- Tl2AcBiS4 [P2/m]: r2SCAN+rVV10 mean Bader charge (Tl) 0.60 e, mean Bader charge (Bi) 1.35 e, mean Bader charge (Ac) 2.04 e, mean Bader charge (S) -1.15 e
- PbTe3 [I4/mmm]: r2SCAN+rVV10 mean Bader charge (Pb) 0.65 e, mean Bader charge (Te) -0.22 e
- Tl3HoSb2Se6 [C2/m]: r2SCAN+rVV10 mean Bader charge (Tl) 0.55 e, mean Bader charge (Ho) 1.86 e, mean Bader charge (Sb) 1.05 e, mean Bader charge (Se) -0.94 e
- Ag6RuF12 [R-3]: DFT (r2SCAN) mean Bader charge (Ag) 0.95 e, mean Bader charge (Ru) 2.30 e, mean Bader charge (F) -0.66 e